{"formula": "wurtzite GaN", "sg": "P6_3mc", "case": "F in an interstitial position neighboring substitutional Cd on the Ga site, charge -1, spin 1/2, about C1 symmetry, nucleus: Ga with 4 N at 1.96 to 2.02 Å and 1 F at 1.99 Å, 2.02 Å from the atom with the most spin", "xc": "r2SCAN on HSE06 geometries", "⁶⁹Ga quadrupole coupling constant [MHz]": 16.8, "Voronoi spin population of the atom [electrons]": -0.006}